Computed values

Sr2ZrTiO6 (P4mm); PBEsol; theoretical bandgap 2.52 eV
monoclinic TiCl4 (P2/c); rev-vdW-DF2; theoretical bandgap 2.32 eV
triclinic SiO2 (P1); PBEsol; theoretical bandgap 5.70 eV; vs observed: SiO2 (amorphous): band gap 8.9 eV (approximate)
monoclinic AlGaIn2N4 (Cm), [100] axis strained uniaxially by +2.25%; PBEsol; theoretical bandgap 0.61 eV